crystal & case & functional & remark & result \\
\hline
H/Si(001)-(2×1) (fully covered apart from the reacting sites) & band of the umbrella of CH3 bonded to Ge (one mode per cell) at the reacting site after the step SiH3CH3(g) → SiH3* + CH3* (at neighbouring atoms of two dimers in one row (bare Ge and bare Ge)), 2.4 nm² surface cell & GGA-PBEsol & not checked against measurements; the product may have lower forms; rough, from few k-points & infrared intensity (per cell, summed over both in-plane directions) 6.4 km/mol \\
hydroxylated (101) face of α-cristobalite SiO2 with 4.9 OH nm⁻² present as single silanols & band of the torsion of NH2 bonded to Hf (mixed with the motion of the slab's own bonds; one mode per cell) at the reacting site after the step O-HfCl3* + NH3 → O-HfCl2(NH2)* + HCl (earlier: HfCl4 binds at O-H and loses Cl as HCl), 1.6 nm² surface cell & GGA-PBEsol & not checked against measurements; the product may have lower forms; less sure, as it couples to atoms that were held & infrared intensity (per cell, field normal to the surface) 5.2 km/mol \\